Relaxed structures from a DFT study of PtCl2(CO)2 adsorbed on Si-terminated PtSi(011) (axes b < a < c) precovered with 5.7 I per nm²

They can include metastable forms and reference structures, such as a clean host or a free molecule. Learned potentials proposed many of the starting structures, and made any amorphous part.

A slab (C2Cl2I9O2Pt49Si48), relaxed in rev-vdW-DF2 with the first 48 atoms held:
112
Lattice="13.2958 0 0 -5.9615 11.8844 0 0 0 27.5" pbc="T T F"
Si 6.135 1.099 6
Si 12.101 1.52 6
Si 1.321 4.07 6
Si 7.286 4.491 6
Si -3.494 7.041 6
Si 2.472 7.462 6
Si 4.988 10.012 6
Si -2.342 10.433 6
Pt 3.877 0.831 6.859
Pt 8.06 2.352 6.859
Pt -0.938 3.802 6.859
Pt 3.245 5.323 6.859
Pt 7.544 6.773 6.859
Pt -1.569 8.294 6.859
Pt 2.729 9.744 6.859
Pt 6.912 11.265 6.859
Pt 10.164 0.376 7.21
Pt 1.167 1.826 7.21
Pt 5.35 3.347 7.21
Pt 9.648 4.797 7.21
Pt 0.535 6.318 7.21
Pt 4.834 7.768 7.21
Pt -4.279 9.289 7.21
Pt 0.019 10.739 7.21
Si 7.906 0.108 8.069
Si 10.422 2.658 8.069
Si 3.091 3.079 8.069
Si 5.607 5.629 8.069
Si -1.723 6.051 8.069
Si 0.793 8.601 8.069
Si 6.758 9.022 8.069
Si -4.021 11.572 8.069
Si 4.608 0.151 9.099
Si 7.124 2.701 9.099
Si -0.206 3.122 9.099
Si 2.31 5.672 9.099
Si 8.275 6.093 9.099
Si -2.505 8.643 9.099
Si 3.461 9.065 9.099
Si 5.977 11.615 9.099
Pt 0.567 0.984 9.958
Pt 4.866 2.433 9.958
Pt 9.049 3.955 9.958
Pt 0.051 5.405 9.958
Pt 4.234 6.926 9.958
Pt 8.533 8.376 9.958
Pt -0.58 9.897 9.958
Pt 3.719 11.347 9.958
Pt 6.953 0.463 10.282
Pt 11.167 1.96 10.315
Pt 2.124 3.442 10.257
Pt 6.367 4.926 10.271
Pt -2.689 6.411 10.262
Pt 1.553 7.925 10.287
Pt 5.799 9.373 10.268
Pt -3.265 10.873 10.272
Si 2.851 1.3 11.08
Si 8.93 1.635 11.124
Si -1.968 4.272 11.101
Si 4.119 4.622 11.082
Si 6.526 7.232 11.091
Si -0.698 7.594 11.081
Si 7.79 10.559 11.083
Si 1.711 10.222 11.165
Si 5.522 1.643 12.248
Si 4.396 10.54 12.221
Si -0.458 1.212 12.283
Si 8.037 4.206 12.284
Si 0.721 4.609 12.266
Si 3.23 7.181 12.284
Si 9.211 7.571 12.29
Si -1.611 10.121 12.273
Pt 1.536 2.407 13.041
Pt 0.342 11.274 13.002
Pt 5.679 3.949 13.062
Pt 10.045 5.368 13.057
Pt 0.907 6.923 13.058
Pt 5.223 8.341 13.062
Pt -3.929 9.886 13.064
Pt 3.563 0.439 13.174
Pt 10.514 0.92 13.171
Pt 7.852 1.969 13.187
Pt -1.227 3.391 13.184
Pt 3.016 4.887 13.168
Pt 7.245 6.37 13.187
Pt -1.772 7.839 13.178
Pt 6.702 10.816 13.179
Pt 2.487 9.37 13.287
Si 1.299 0.179 14.12
Si 3.788 2.731 14.105
Si 9.809 3.138 14.148
Si -0.964 5.683 14.108
Si 4.96 6.119 14.118
Si 7.503 8.658 14.12
Si 0.201 9.073 14.123
Si 3.249 11.308 14.536
I 7.19 0.672 15.628
I -0.187 5.152 16.399
I -0.659 9.267 16.443
I 0.695 0.523 16.486
I 4.203 2.42 16.523
I 9.326 3.722 16.51
I 4.252 6.433 16.462
I 8.108 8.164 16.466
I 4.428 10.578 16.631
Pt 7.421 0.496 19.397
C 9.221 1.064 19.444
Cl 6.876 2.735 19.429
C 1.791 10.522 19.412
Cl -0.777 11.821 19.392
O 10.298 1.434 19.518
O 1.958 9.394 19.465

A slab (C2Cl2I9O2Pt49Si48), relaxed in rev-vdW-DF2 with the first 48 atoms held:
112
Lattice="13.2958 0 0 -5.9615 11.8844 0 0 0 27.5" pbc="T T F"
Si 6.135 1.099 6
Si 12.101 1.52 6
Si 1.321 4.07 6
Si 7.286 4.491 6
Si -3.494 7.041 6
Si 2.472 7.462 6
Si 4.988 10.012 6
Si -2.342 10.433 6
Pt 3.877 0.831 6.859
Pt 8.06 2.352 6.859
Pt -0.938 3.802 6.859
Pt 3.245 5.323 6.859
Pt 7.544 6.773 6.859
Pt -1.569 8.294 6.859
Pt 2.729 9.744 6.859
Pt 6.912 11.265 6.859
Pt 10.164 0.376 7.21
Pt 1.167 1.826 7.21
Pt 5.35 3.347 7.21
Pt 9.648 4.797 7.21
Pt 0.535 6.318 7.21
Pt 4.834 7.768 7.21
Pt -4.279 9.289 7.21
Pt 0.019 10.739 7.21
Si 7.906 0.108 8.069
Si 10.422 2.658 8.069
Si 3.091 3.079 8.069
Si 5.607 5.629 8.069
Si -1.723 6.051 8.069
Si 0.793 8.601 8.069
Si 6.758 9.022 8.069
Si -4.021 11.572 8.069
Si 4.608 0.151 9.099
Si 7.124 2.701 9.099
Si -0.206 3.122 9.099
Si 2.31 5.672 9.099
Si 8.275 6.093 9.099
Si -2.505 8.643 9.099
Si 3.461 9.065 9.099
Si 5.977 11.615 9.099
Pt 0.567 0.984 9.958
Pt 4.866 2.433 9.958
Pt 9.049 3.955 9.958
Pt 0.051 5.405 9.958
Pt 4.234 6.926 9.958
Pt 8.533 8.376 9.958
Pt -0.58 9.897 9.958
Pt 3.719 11.347 9.958
Pt 6.957 0.459 10.261
Pt 11.172 1.946 10.275
Pt 2.135 3.442 10.271
Pt 6.351 4.935 10.291
Pt -2.666 6.388 10.264
Pt 1.543 7.896 10.273
Pt 5.794 9.387 10.262
Pt -3.288 10.909 10.286
Si 8.927 1.68 11.065
Si 4.107 4.62 11.113
Si 6.533 7.243 11.084
Si -0.698 7.589 11.104
Si 1.74 10.195 11.099
Si 2.853 1.315 11.157
Si -1.957 4.242 11.178
Si 7.747 10.598 11.172
Si 5.528 1.647 12.185
Si 3.237 7.183 12.248
Si 9.255 7.582 12.248
Si -1.593 10.172 12.217
Si -0.457 1.246 12.297
Si 8.054 4.202 12.253
Si 0.706 4.62 12.268
Si 4.461 10.562 12.29
Pt 10.516 1.034 13.008
Pt 1.531 2.368 12.969
Pt 0.851 6.939 13.037
Pt 5.263 8.317 13.012
Pt -3.883 9.916 13.026
Pt 0.394 11.324 13.009
Pt 7.786 1.948 13.124
Pt 5.699 3.927 13.077
Pt 10.014 5.398 13.081
Pt 3.038 4.975 13.181
Pt 7.292 6.367 13.163
Pt -1.777 7.913 13.198
Pt 2.488 9.379 13.213
Pt 3.678 0.473 13.258
Pt -1.244 3.496 13.328
Pt 6.759 10.846 13.36
Si 2.623 11.695 13.997
Si 5.041 6.086 14.128
Si 7.613 8.624 14.089
Si 1.46 0.185 14.21
Si -1.058 5.799 14.184
Si 0.045 9.247 14.244
Si 9.611 3.134 14.342
Si 4.428 2.453 14.521
Cl -0.687 2.579 15.603
I 2.406 3.774 15.61
Cl 5.703 10.76 15.693
Pt 10.485 1.263 15.781
I 2.089 8.289 15.768
C 8.865 0.037 15.87
I 8.568 4.539 16.181
I -1.33 9.883 16.233
I 8.285 8.325 16.438
I 5.633 1.863 16.619
I 5.011 6.282 16.617
I 1.564 0.271 16.709
I -0.832 5.865 16.663
O 2.357 11.526 16.855
C 10.328 1.801 17.595
O 10.247 2.138 18.685

A slab (C2Cl2I9O2Pt49Si48), relaxed in rev-vdW-DF2 with the first 48 atoms held:
112
Lattice="13.2958 0 0 -5.9615 11.8844 0 0 0 27.5" pbc="T T F"
Si 6.135 1.099 6
Si 12.101 1.52 6
Si 1.321 4.07 6
Si 7.286 4.491 6
Si -3.494 7.041 6
Si 2.472 7.462 6
Si 4.988 10.012 6
Si -2.342 10.433 6
Pt 3.877 0.831 6.859
Pt 8.06 2.352 6.859
Pt -0.938 3.802 6.859
Pt 3.245 5.323 6.859
Pt 7.544 6.773 6.859
Pt -1.569 8.294 6.859
Pt 2.729 9.744 6.859
Pt 6.912 11.265 6.859
Pt 10.164 0.376 7.21
Pt 1.167 1.826 7.21
Pt 5.35 3.347 7.21
Pt 9.648 4.797 7.21
Pt 0.535 6.318 7.21
Pt 4.834 7.768 7.21
Pt -4.279 9.289 7.21
Pt 0.019 10.739 7.21
Si 7.906 0.108 8.069
Si 10.422 2.658 8.069
Si 3.091 3.079 8.069
Si 5.607 5.629 8.069
Si -1.723 6.051 8.069
Si 0.793 8.601 8.069
Si 6.758 9.022 8.069
Si -4.021 11.572 8.069
Si 4.608 0.151 9.099
Si 7.124 2.701 9.099
Si -0.206 3.122 9.099
Si 2.31 5.672 9.099
Si 8.275 6.093 9.099
Si -2.505 8.643 9.099
Si 3.461 9.065 9.099
Si 5.977 11.615 9.099
Pt 0.567 0.984 9.958
Pt 4.866 2.433 9.958
Pt 9.049 3.955 9.958
Pt 0.051 5.405 9.958
Pt 4.234 6.926 9.958
Pt 8.533 8.376 9.958
Pt -0.58 9.897 9.958
Pt 3.719 11.347 9.958
Pt 6.938 0.471 10.255
Pt 11.181 1.955 10.274
Pt 2.126 3.44 10.265
Pt 6.367 4.955 10.288
Pt -2.684 6.402 10.266
Pt 1.55 7.902 10.271
Pt 5.806 9.375 10.285
Pt -3.277 10.873 10.315
Si 2.847 1.3 11.101
Si 8.932 1.651 11.081
Si -1.955 4.262 11.092
Si 4.117 4.624 11.083
Si -0.692 7.587 11.081
Si 1.704 10.213 11.079
Si 7.783 10.546 11.125
Si 6.524 7.251 11.17
Si 9.208 7.57 12.221
Si 4.376 10.555 12.246
Si -0.448 1.237 12.28
Si 5.534 1.637 12.265
Si 8.044 4.211 12.283
Si 0.731 4.598 12.289
Si 3.206 7.147 12.273
Si -1.604 10.124 12.284
Pt 5.154 8.298 13.013
Pt 0.392 11.321 13.034
Pt 10.492 0.977 13.067
Pt 1.562 2.397 13.059
Pt 5.721 3.952 13.058
Pt 10.039 5.37 13.059
Pt 0.887 6.912 13.062
Pt 3.586 0.418 13.183
Pt 7.83 1.916 13.167
Pt -1.236 3.399 13.189
Pt 3.044 4.868 13.184
Pt -1.779 7.843 13.175
Pt 2.419 9.351 13.172
Pt -3.93 9.83 13.176
Pt 6.702 10.886 13.187
Pt 7.303 6.399 13.289
Si 1.324 0.164 14.135
Si 3.851 2.711 14.109
Si 9.774 3.15 14.117
Si -0.977 5.687 14.12
Si 5.02 6.099 14.132
Si 0.156 9.091 14.116
Si 2.641 11.642 14.101
Si 8.085 8.321 14.556
I 6.043 9.581 15.618
I 4.661 2.1 16.374
I 0.795 0.805 16.499
I 9.051 3.493 16.452
I -0.383 5.212 16.472
I 4.21 6.242 16.477
I -0.462 9.419 16.465
I 3.008 11.357 16.541
I 9.228 7.661 16.666
Cl 5.393 0.099 19.635
C 2.727 1.171 19.591
O 2.453 2.278 19.637
O 7.754 10.068 19.559
C -4.494 10.519 19.571
Pt -2.747 11.233 19.613
Cl -2.025 9.048 19.738

A slab (C2Cl2I9O2Pt49Si48), relaxed in rev-vdW-DF2 with the first 48 atoms held:
112
Lattice="13.2958 0 0 -5.9615 11.8844 0 0 0 27.5" pbc="T T F"
Si 6.135 1.099 6
Si 12.101 1.52 6
Si 1.321 4.07 6
Si 7.286 4.491 6
Si -3.494 7.041 6
Si 2.472 7.462 6
Si 4.988 10.012 6
Si -2.342 10.433 6
Pt 3.877 0.831 6.859
Pt 8.06 2.352 6.859
Pt -0.938 3.802 6.859
Pt 3.245 5.323 6.859
Pt 7.544 6.773 6.859
Pt -1.569 8.294 6.859
Pt 2.729 9.744 6.859
Pt 6.912 11.265 6.859
Pt 10.164 0.376 7.21
Pt 1.167 1.826 7.21
Pt 5.35 3.347 7.21
Pt 9.648 4.797 7.21
Pt 0.535 6.318 7.21
Pt 4.834 7.768 7.21
Pt -4.279 9.289 7.21
Pt 0.019 10.739 7.21
Si 7.906 0.108 8.069
Si 10.422 2.658 8.069
Si 3.091 3.079 8.069
Si 5.607 5.629 8.069
Si -1.723 6.051 8.069
Si 0.793 8.601 8.069
Si 6.758 9.022 8.069
Si -4.021 11.572 8.069
Si 4.608 0.151 9.099
Si 7.124 2.701 9.099
Si -0.206 3.122 9.099
Si 2.31 5.672 9.099
Si 8.275 6.093 9.099
Si -2.505 8.643 9.099
Si 3.461 9.065 9.099
Si 5.977 11.615 9.099
Pt 0.567 0.984 9.958
Pt 4.866 2.433 9.958
Pt 9.049 3.955 9.958
Pt 0.051 5.405 9.958
Pt 4.234 6.926 9.958
Pt 8.533 8.376 9.958
Pt -0.58 9.897 9.958
Pt 3.719 11.347 9.958
Pt 6.968 0.455 10.249
Pt 11.179 1.951 10.268
Pt 2.115 3.439 10.253
Pt 6.344 4.941 10.25
Pt -2.656 6.389 10.281
Pt 1.54 7.89 10.27
Pt 5.786 9.385 10.264
Pt -3.291 10.881 10.254
Si 2.85 1.299 11.07
Si 8.935 1.669 11.061
Si 4.084 4.646 11.119
Si 6.52 7.246 11.08
Si -0.677 7.575 11.121
Si -1.939 4.236 11.185
Si 1.762 10.183 11.151
Si 7.746 10.588 11.162
Si 5.529 1.668 12.213
Si 8.053 4.209 12.223
Si 9.239 7.565 12.236
Si -1.572 10.136 12.229
Si -0.43 1.277 12.291
Si 0.748 4.646 12.262
Si 3.227 7.225 12.306
Si 4.458 10.593 12.302
Pt 10.534 1.068 13.003
Pt 1.621 2.392 13.016
Pt 5.71 3.991 12.987
Pt 5.256 8.345 13.049
Pt -3.882 9.893 13.002
Pt 0.403 11.363 12.986
Pt 3.633 0.422 13.137
Pt 7.782 1.965 13.097
Pt 10.01 5.363 13.059
Pt 0.876 7.016 13.093
Pt 7.283 6.375 13.15
Pt -1.805 7.859 13.189
Pt -1.164 3.533 13.334
Pt 3.065 4.929 13.298
Pt 2.51 9.464 13.359
Pt 6.772 10.873 13.352
Si 3.922 2.711 14.07
Si 7.605 8.633 14.078
Si 0.097 9.204 14.086
Si 2.627 11.789 14.089
Si 1.455 0.149 14.195
Si 5.066 6.113 14.185
Si 9.609 3.189 14.329
Si -1.141 5.784 14.311
Cl -0.363 2.662 15.563
I 1.665 5.545 15.586
Pt 10.64 1.433 15.733
Cl 5.87 11.018 15.71
C 8.811 0.503 15.909
I 3.001 9.11 16.047
I 8.129 4.245 16.094
I -0.786 9.738 16.325
I 4.717 2.275 16.352
I 8.287 8.256 16.401
I 1.683 0.135 16.659
I 5.093 6.153 16.698
I -1.668 5.899 16.777
O 8.096 0.571 16.858
C 10.616 2.078 17.523
O 10.62 2.487 18.592

A slab (C2Cl2I9O2Pt49Si48), relaxed in rev-vdW-DF2 with the first 48 atoms held:
112
Lattice="13.2958 0 0 -5.9615 11.8844 0 0 0 27.5" pbc="T T F"
Si 6.135 1.099 6
Si 12.101 1.52 6
Si 1.321 4.07 6
Si 7.286 4.491 6
Si -3.494 7.041 6
Si 2.472 7.462 6
Si 4.988 10.012 6
Si -2.342 10.433 6
Pt 3.877 0.831 6.859
Pt 8.06 2.352 6.859
Pt -0.938 3.802 6.859
Pt 3.245 5.323 6.859
Pt 7.544 6.773 6.859
Pt -1.569 8.294 6.859
Pt 2.729 9.744 6.859
Pt 6.912 11.265 6.859
Pt 10.164 0.376 7.21
Pt 1.167 1.826 7.21
Pt 5.35 3.347 7.21
Pt 9.648 4.797 7.21
Pt 0.535 6.318 7.21
Pt 4.834 7.768 7.21
Pt -4.279 9.289 7.21
Pt 0.019 10.739 7.21
Si 7.906 0.108 8.069
Si 10.422 2.658 8.069
Si 3.091 3.079 8.069
Si 5.607 5.629 8.069
Si -1.723 6.051 8.069
Si 0.793 8.601 8.069
Si 6.758 9.022 8.069
Si -4.021 11.572 8.069
Si 4.608 0.151 9.099
Si 7.124 2.701 9.099
Si -0.206 3.122 9.099
Si 2.31 5.672 9.099
Si 8.275 6.093 9.099
Si -2.505 8.643 9.099
Si 3.461 9.065 9.099
Si 5.977 11.615 9.099
Pt 0.567 0.984 9.958
Pt 4.866 2.433 9.958
Pt 9.049 3.955 9.958
Pt 0.051 5.405 9.958
Pt 4.234 6.926 9.958
Pt 8.533 8.376 9.958
Pt -0.58 9.897 9.958
Pt 3.719 11.347 9.958
Pt 6.953 0.462 10.284
Pt 11.167 1.961 10.316
Pt 2.123 3.442 10.258
Pt 6.367 4.926 10.272
Pt -2.689 6.409 10.266
Pt 1.553 7.927 10.289
Pt 5.798 9.373 10.268
Pt -3.265 10.873 10.271
Si 2.85 1.3 11.079
Si 8.93 1.635 11.125
Si -1.969 4.271 11.104
Si 4.119 4.622 11.082
Si 6.527 7.232 11.092
Si -0.697 7.593 11.078
Si 7.79 10.559 11.082
Si 1.71 10.223 11.169
Si 5.522 1.644 12.245
Si 4.396 10.538 12.221
Si -0.458 1.21 12.284
Si 8.038 4.204 12.283
Si 0.72 4.606 12.266
Si 3.233 7.18 12.283
Si 9.213 7.567 12.29
Si -1.609 10.123 12.269
Pt 1.535 2.405 13.043
Pt 0.341 11.277 13.013
Pt 5.68 3.949 13.064
Pt 10.041 5.362 13.068
Pt 0.909 6.921 13.058
Pt 5.226 8.338 13.063
Pt -3.927 9.883 13.063
Pt 3.563 0.44 13.172
Pt 10.515 0.917 13.172
Pt 7.853 1.972 13.187
Pt -1.227 3.39 13.186
Pt 3.016 4.886 13.168
Pt 7.248 6.368 13.189
Pt -1.772 7.836 13.176
Pt 6.704 10.813 13.179
Pt 2.492 9.369 13.289
Si 1.3 0.176 14.12
Si 3.789 2.731 14.105
Si -0.965 5.681 14.108
Si 4.962 6.117 14.117
Si 7.507 8.656 14.121
Si 0.203 9.073 14.104
Si 9.81 3.129 14.158
Si 3.275 11.294 14.554
I 7.188 0.657 15.596
I -0.175 5.17 16.404
I -0.733 9.277 16.419
I 0.689 0.501 16.484
I 4.188 2.392 16.523
I 9.38 3.643 16.549
I 4.254 6.43 16.462
I 8.108 8.16 16.471
I 4.388 10.591 16.67
Cl 6.761 0.806 19.273
Cl 3.56 0.203 19.669
O 2.142 9.298 19.669
C 1.149 9.861 19.68
Pt -0.479 10.817 19.692
C -1.623 9.361 20.049
O -2.337 8.495 20.258

A slab (C2Cl2I9O2Pt49Si48), relaxed in rev-vdW-DF2 with the first 48 atoms held:
112
Lattice="13.2958 0 0 -5.9615 11.8844 0 0 0 27.5" pbc="T T F"
Si 6.135 1.099 6
Si 12.101 1.52 6
Si 1.321 4.07 6
Si 7.286 4.491 6
Si -3.494 7.041 6
Si 2.472 7.462 6
Si 4.988 10.012 6
Si -2.342 10.433 6
Pt 3.877 0.831 6.859
Pt 8.06 2.352 6.859
Pt -0.938 3.802 6.859
Pt 3.245 5.323 6.859
Pt 7.544 6.773 6.859
Pt -1.569 8.294 6.859
Pt 2.729 9.744 6.859
Pt 6.912 11.265 6.859
Pt 10.164 0.376 7.21
Pt 1.167 1.826 7.21
Pt 5.35 3.347 7.21
Pt 9.648 4.797 7.21
Pt 0.535 6.318 7.21
Pt 4.834 7.768 7.21
Pt -4.279 9.289 7.21
Pt 0.019 10.739 7.21
Si 7.906 0.108 8.069
Si 10.422 2.658 8.069
Si 3.091 3.079 8.069
Si 5.607 5.629 8.069
Si -1.723 6.051 8.069
Si 0.793 8.601 8.069
Si 6.758 9.022 8.069
Si -4.021 11.572 8.069
Si 4.608 0.151 9.099
Si 7.124 2.701 9.099
Si -0.206 3.122 9.099
Si 2.31 5.672 9.099
Si 8.275 6.093 9.099
Si -2.505 8.643 9.099
Si 3.461 9.065 9.099
Si 5.977 11.615 9.099
Pt 0.567 0.984 9.958
Pt 4.866 2.433 9.958
Pt 9.049 3.955 9.958
Pt 0.051 5.405 9.958
Pt 4.234 6.926 9.958
Pt 8.533 8.376 9.958
Pt -0.58 9.897 9.958
Pt 3.719 11.347 9.958
Pt 6.963 0.446 10.264
Pt 11.172 1.954 10.273
Pt 2.127 3.445 10.262
Pt 6.34 4.967 10.286
Pt -2.672 6.401 10.261
Pt 1.543 7.888 10.275
Pt 5.802 9.384 10.271
Pt -3.278 10.877 10.292
Si 2.866 1.301 11.084
Si 8.931 1.646 11.104
Si -1.927 4.253 11.099
Si -0.702 7.622 11.064
Si 7.774 10.562 11.113
Si 4.08 4.656 11.172
Si 6.52 7.257 11.157
Si 1.71 10.185 11.178
Si -0.431 1.241 12.247
Si 5.587 1.641 12.248
Si 8.035 4.23 12.217
Si 9.194 7.59 12.185
Si 0.794 4.621 12.29
Si 3.21 7.189 12.297
Si -1.575 10.145 12.253
Si 4.373 10.562 12.268
Pt 10.479 0.997 13.039
Pt 1.595 2.376 13.012
Pt 5.745 3.974 13.026
Pt 10.022 5.383 13.008
Pt 0.887 6.977 13.008
Pt 5.198 8.311 12.969
Pt -1.844 7.89 13.124
Pt -3.93 9.87 13.077
Pt 0.385 11.341 13.079
Pt 3.624 0.425 13.163
Pt 7.851 1.971 13.197
Pt -1.179 3.437 13.214
Pt 6.705 10.918 13.181
Pt 7.345 6.416 13.258
Pt 2.422 9.439 13.328
Pt 3.091 4.904 13.359
Si -1.045 5.754 13.997
Si 1.373 0.144 14.128
Si 3.946 2.682 14.089
Si 9.673 3.304 14.242
Si 5.127 6.127 14.209
Si 2.608 11.742 14.184
Si -0.018 9.077 14.34
Si 8.095 8.395 14.521
Cl 2.979 8.524 15.604
I 6.073 9.717 15.609
Cl 2.037 4.82 15.692
I 11.718 2.346 15.768
Pt 0.856 7.207 15.782
C -0.762 5.98 15.87
I 8.301 3.942 16.233
I -1.063 10.482 16.178
I 4.619 2.383 16.437
I 1.344 0.339 16.617
I 9.301 7.806 16.619
I 5.232 6.213 16.708
I 2.833 11.809 16.663
O -1.307 5.584 16.855
C 0.69 7.744 17.596
O 0.598 8.08 18.685

A slab (C2Cl2I9O2Pt49Si48), relaxed in rev-vdW-DF2 with the first 48 atoms held:
112
Lattice="13.2958 0 0 -5.9615 11.8844 0 0 0 27.5" pbc="T T F"
Si 6.135 1.099 6
Si 12.101 1.52 6
Si 1.321 4.07 6
Si 7.286 4.491 6
Si -3.494 7.041 6
Si 2.472 7.462 6
Si 4.988 10.012 6
Si -2.342 10.433 6
Pt 3.877 0.831 6.859
Pt 8.06 2.352 6.859
Pt -0.938 3.802 6.859
Pt 3.245 5.323 6.859
Pt 7.544 6.773 6.859
Pt -1.569 8.294 6.859
Pt 2.729 9.744 6.859
Pt 6.912 11.265 6.859
Pt 10.164 0.376 7.21
Pt 1.167 1.826 7.21
Pt 5.35 3.347 7.21
Pt 9.648 4.797 7.21
Pt 0.535 6.318 7.21
Pt 4.834 7.768 7.21
Pt -4.279 9.289 7.21
Pt 0.019 10.739 7.21
Si 7.906 0.108 8.069
Si 10.422 2.658 8.069
Si 3.091 3.079 8.069
Si 5.607 5.629 8.069
Si -1.723 6.051 8.069
Si 0.793 8.601 8.069
Si 6.758 9.022 8.069
Si -4.021 11.572 8.069
Si 4.608 0.151 9.099
Si 7.124 2.701 9.099
Si -0.206 3.122 9.099
Si 2.31 5.672 9.099
Si 8.275 6.093 9.099
Si -2.505 8.643 9.099
Si 3.461 9.065 9.099
Si 5.977 11.615 9.099
Pt 0.567 0.984 9.958
Pt 4.866 2.433 9.958
Pt 9.049 3.955 9.958
Pt 0.051 5.405 9.958
Pt 4.234 6.926 9.958
Pt 8.533 8.376 9.958
Pt -0.58 9.897 9.958
Pt 3.719 11.347 9.958
Pt 6.943 0.465 10.251
Pt 11.166 1.965 10.269
Pt 2.147 3.426 10.322
Pt 6.354 4.937 10.3
Pt -2.685 6.422 10.274
Pt 1.553 7.899 10.268
Pt 5.8 9.39 10.275
Pt -3.269 10.901 10.285
Si 8.935 1.629 11.101
Si -1.962 4.277 11.077
Si 4.12 4.611 11.122
Si 6.524 7.246 11.089
Si -0.692 7.599 11.098
Si 1.719 10.21 11.107
Si 7.781 10.576 11.103
Si 2.85 1.297 11.219
Si -0.505 1.228 12.198
Si 5.547 1.648 12.222
Si 0.713 4.613 12.246
Si 8.043 4.199 12.285
Si 3.217 7.18 12.279
Si 9.216 7.569 12.269
Si -1.608 10.158 12.258
Si 4.376 10.563 12.283
Pt 5.215 8.359 13.045
Pt -3.944 9.872 12.977
Pt 0.394 11.324 12.988
Pt 10.506 0.98 13.078
Pt 1.437 2.321 13.067
Pt 5.718 3.942 13.123
Pt 10.031 5.386 13.067
Pt 0.876 6.922 13.056
Pt 7.846 1.901 13.191
Pt -1.241 3.43 13.174
Pt 3.033 4.935 13.189
Pt 7.256 6.383 13.177
Pt -1.788 7.877 13.201
Pt 2.448 9.34 13.203
Pt 6.694 10.835 13.213
Pt 3.661 0.522 13.349
Si 9.788 3.156 14.121
Si -1.015 5.724 14.119
Si 4.986 6.137 14.125
Si 7.487 8.675 14.093
Si 0.178 9.106 14.104
Si 2.675 11.612 14.169
Si 0.949 0.364 14.365
Si 4.44 2.506 14.529
I 2.374 3.62 15.657
I -3.062 11.312 15.834
I 12.673 0.83 16.289
I 8.189 8.061 16.402
I 9.347 3.39 16.534
I 4.457 6.683 16.513
I 5.757 1.978 16.586
I -0.6 5.496 16.561
I 0.085 9.465 16.568
Cl 4.413 11.882 19.078
O 2.527 8.767 19.219
C 3.603 9.143 19.271
Pt 5.359 9.808 19.43
Cl 7.453 10.742 19.648
C 6.224 8.161 19.735
O 6.769 7.181 19.949
